DFT results

compound; symmetry; functional; calculated least direct gap by G0W0 with spin-orbit coupling [eV]; calculated excess of the least direct gap over the band gap by G0W0 with spin-orbit coupling [eV]
HgCd2O3; R-3m, no. 166; G₀W₀@r2SCAN (with r2SCAN's spin-orbit coupling added); 1.47; 0.15